Calculated properties

When the abstraction reaction SiH2Cl2 + GeH3 → SiH2Cl + GeH3Cl in the gas phase is calculated with CCSD(T)//ωB97X-D3(BJ) (remark: the same calculation in ωB97M-V missed its lab check on activation energies; its basis overbinds saddles with such heavy atoms, so the barrier is probably too low), the activation enthalpy at 298 K relative to the separated reactants on the doublet surface is 100.4 kJ mol⁻¹.
When the gas-phase ligand exchange MoHCp(CO)3 + SiH2Cl2 → MoCpCl(CO)3 + SiH3Cl is calculated with r2SCAN-D4//ωB97X-D3(BJ) (remark: not checked against measurements; part of the path wasn't followed, so the barrier may be higher), the activation enthalpy ΔH‡ at 298 K for the singlet pathway from isolated reactants is 157.1 kJ mol⁻¹.
When the reaction of GeH3OCH3 with CH3OH to form GeH2(OCH3)2 and H2 in the gas phase is calculated with ωB97M-V//ωB97X-D3(BJ) (remark: this method missed its lab check on activation energies), the activation enthalpy ΔH‡ at 298 K for the singlet pathway from isolated reactants is 137.1 kJ mol⁻¹.
We ran PW6B95-D3(BJ)//ωB97X-D3(BJ) on the insertion reaction SiCl(CH3)3 + GeH2 → CH3Si(CH3)2GeH2Cl in the gas phase (remark: the same calculation in ωB97M-V missed its lab check on activation energies) and found that its activation enthalpy ΔH‡ at 298 K for the singlet pathway from isolated reactants is 10.0 kJ mol⁻¹.
When the homogeneous gas reaction in which SnH2Cl2 and SiH4 swap ligands to yield SnH3Cl and SiH3Cl is calculated with CCSD(T)//ωB97X-D3(BJ) (remark: not checked against measurements; its basis overbinds saddles with such heavy atoms, so the barrier is probably too low), the activation enthalpy ΔH‡ at 298 K for the singlet pathway from isolated reactants is 138.6 kJ mol⁻¹.
When the reaction of MoF6 with PH3 to form Mo(PH2)F5 and HF in the gas phase is calculated with PBE0-D3(BJ)//ωB97X-D3(BJ) (remark: the same calculation in ωB97M-V missed its lab check on activation energies), the activation enthalpy ΔH‡ at 298 K for the singlet pathway from isolated reactants is 116.7 kJ mol⁻¹.
When the homogeneous gas reaction in which AlH2Cl and SiH4 swap ligands to yield AlH3 and SiH3Cl is calculated with CCSD(T)//ωB97X-D3(BJ) (remark: not checked against measurements), the activation enthalpy ΔH‡ at 298 K for the singlet pathway from isolated reactants is 83.2 kJ mol⁻¹.
We ran r2SCAN-D4//ωB97X-D3(BJ) on the gas-phase silylation WOCl4 + Si2Cl6 → WO(SiCl3)Cl3 + SiCl4 (remark: not checked against measurements) and found that its activation enthalpy ΔH‡ at 298 K for the singlet pathway from isolated reactants is 198.2 kJ mol⁻¹.
When the homogeneous gas reaction in which Ti(C2H5)Cl3 and Zn(C2H5)2 swap ligands to yield Ti(C2H5)2Cl2 and Zn(C2H5)Cl is calculated with r2SCAN-D4//ωB97X-D3(BJ) (remark: not checked against measurements; the saddle lies below the separated products; a lower saddle may exist), the activation enthalpy ΔH‡ at 298 K for the singlet pathway from isolated reactants is -2.7 kJ mol⁻¹.
We ran PBE0-D3(BJ)//ωB97X-D3(BJ) on the gas-phase protolysis Ta((CH3)3CN)(N(CH3)2)3 + (CH3)2NNH2 → Ta(CH3N(CH3)NH)((CH3)3CN)(N(CH3)2)2 + HN(CH3)2 (remark: the same calculation in ωB97M-V missed its lab check on activation energies) and found that its activation enthalpy ΔH‡ at 298 K for the singlet pathway from isolated reactants is 11.0 kJ mol⁻¹.
We ran r2SCAN-D4//ωB97X-D3(BJ) on the reaction of Al(C2H5)3 with CH3SH to form Al(C2H5)2(CH3S) and C2H6 in the gas phase (remark: the same calculation in ωB97M-V missed its lab check on activation energies) and found that its activation enthalpy ΔH‡ at 298 K for the singlet pathway from isolated reactants is -18.7 kJ mol⁻¹.
We ran PW6B95-D3(BJ)//ωB97X-D3(BJ) on the gas-phase ligand exchange Ti(CH3)2Cp2 + Si2H6 → TiH(CH3)Cp2 + CH3SiH2SiH3 (remark: not checked against measurements) and found that its activation enthalpy ΔH‡ at 298 K for the singlet pathway from isolated reactants is 101.2 kJ mol⁻¹.
We ran r2SCAN-D4//ωB97X-D3(BJ) on the gas-phase protolysis Ir(CH2CHCHCH2)Cp + CH3OH → Ir(CH2CHCHCH2)(CH3O) + CpH (remark: the same calculation in ωB97M-V missed its lab check on activation energies; the saddle lies below the separated products) and found that its activation enthalpy ΔH‡ at 298 K for the singlet pathway from isolated reactants is 105.6 kJ mol⁻¹.